1. 3R-MoTe2, hole carriers: HSE06+SOC S at carrier concentration 1e+18 cm⁻³ and T = 600 K 670 uV/K, S at carrier concentration 1e+19 cm⁻³ and T = 600 K 472 uV/K, S at carrier concentration 1e+20 cm⁻³ and T = 600 K 276 uV/K, S at carrier concentration 1e+21 cm⁻³ and T = 600 K 109 uV/K